Simulation summary

When the recoil ejection of MoO from the surface of monolayer of MoS2, then modified (S replaced by 2 O: 8.6 per nm²) (one trajectory at a recoil energy of 11.96 eV, collective outward-normal kick to MoO including bridging ligands, 3 Mo-S, 3 Mo-O and 1 O-Mo surface bonds, Mo 3.35 Å below the highest atom, 1.40 nm² cell, 0 K, departing species defined as the kicked atoms and any ligands hanging on them, excluding any that split off) is calculated with r2SCAN molecular dynamics, the kinetic energy of the departing fragment along the normal (at 13.24 fs) is 9.60 eV, the kinetic energy of the departing fragment along the normal (at 24.29 fs) is 7.87 eV, the kinetic energy of the departing fragment along the normal (at 39.13 fs) is 6.79 eV, the kinetic energy of the departing fragment along the normal (at 55.26 fs) is 5.18 eV, the kinetic energy of the departing fragment along the normal (at 71.91 fs) is 3.63 eV and the kinetic energy of the departing fragment along the normal (at 95.89 fs) is 2.25 eV.
When the recoil ejection of AlF from the surface of AlN(0001), with NH2 on three in four of the top Al atoms and NH3 on the rest, then modified (NH2 replaced by F: 1.0 per nm²) (kick along the outward normal to the group AlF as a whole, which has 3 Al-N bonds to the surface and whose Al lies 2.52 Å below the highest atom, 1.00 nm² cell at 0 K, one trajectory after a recoil of 15.69 eV, the departing fragment being the kicked atoms with any ligands that hung on them, less any that have broken away) is calculated with r2SCAN molecular dynamics (remark: may be off, as the trajectory didn't conserve energy well), the kinetic energy of the departing fragment along the normal (at 6.7 fs) is 13.99 eV, the kinetic energy of the departing fragment along the normal (at 13.72 fs) is 10.46 eV, the kinetic energy of the departing fragment along the normal (at 21.63 fs) is 6.87 eV, the kinetic energy of the departing fragment along the normal (at 33.61 fs) is 3.37 eV, the kinetic energy of the departing fragment along the normal (at 48.61 fs) is 2.06 eV and the kinetic energy of the departing fragment along the normal (at 66.61 fs) is 1.41 eV.
We ran r2SCAN molecular dynamics on the recoil ejection of HfCl from the surface of rearranged form of bare monoclinic HfO2(001), then modified (added HCl: 0.9 per nm²) (18.75 eV recoil along the outward surface normal applied to HfCl as a unit, bridging ligands included, 5 Hf-O and 1 Cl-Hf surface bonds, Hf 1.97 Å beneath the topmost atom, 1.06 nm² supercell, T = 0 K, single MD trajectory, fragment taken as the kicked atoms with any ligands carried along, less any that detached) and found that its kinetic energy of the departing fragment along the normal (at 13.3 fs) is 17.02 eV, its kinetic energy of the departing fragment along the normal (at 26.8 fs) is 14.63 eV, its kinetic energy of the departing fragment along the normal (at 40.3 fs) is 12.74 eV, its kinetic energy of the departing fragment along the normal (at 55.3 fs) is 11.28 eV, its kinetic energy of the departing fragment along the normal (at 71.8 fs) is 9.35 eV and its kinetic energy of the departing fragment along the normal (at 91.3 fs) is 6.45 eV.
When the recoil ejection of ZnCl from the surface of rearranged form of amorphous InGaZnO4 with OH, then modified (added HCl: 5.2 per nm²) (kick along the outward normal to the group ZnCl as a whole, which has 1 Zn-O and 2 Zn-Cl bonds to the surface and whose Zn lies 1.47 Å below the highest atom, 1.16 nm² cell at 0 K, one trajectory after a recoil of 4.243 eV, the departing fragment being the kicked atoms with any ligands that hung on them, less any that have broken away) is calculated with r2SCAN molecular dynamics (remark: a learned potential made the glass), the kinetic energy of the departing fragment along the normal (at 19.3 fs) is 3.52 eV, the kinetic energy of the departing fragment along the normal (at 40.3 fs) is 2.38 eV, the kinetic energy of the departing fragment along the normal (at 65.8 fs) is 1.31 eV, the kinetic energy of the departing fragment along the normal (at 106.3 fs) is 0.66 eV, the kinetic energy of the departing fragment along the normal (at 154.3 fs) is 0.34 eV and the kinetic energy of the departing fragment along the normal (at 223.3 fs) is 0.29 eV.
When the recoil ejection of ZnF from the surface of rearranged form of fluorinated wurtzite ZnO(10-10), with F (kick along the outward normal to the group ZnF as a whole with ligands that it shared with its neighbours, which has 3 Zn-F, 1 Zn-O and 1 F-Zn bonds to the surface and whose Zn lies 1.34 Å below the highest atom, 1.34 nm² cell at 0 K, one trajectory after a recoil of 6.119 eV, the departing fragment being the kicked atoms with any ligands that hung on them, less any that have broken away) is calculated with r2SCAN molecular dynamics (remark: may be off, as the trajectory didn't conserve energy well), the kinetic energy of the departing fragment along the normal (at 15.28 fs) is 4.67 eV, the kinetic energy of the departing fragment along the normal (at 32.36 fs) is 3.15 eV, the kinetic energy of the departing fragment along the normal (at 53.36 fs) is 2.30 eV, the kinetic energy of the departing fragment along the normal (at 74.36 fs) is 1.72 eV, the kinetic energy of the departing fragment along the normal (at 104.36 fs) is 0.91 eV and the kinetic energy of the departing fragment along the normal (at 146.36 fs) is 0.38 eV.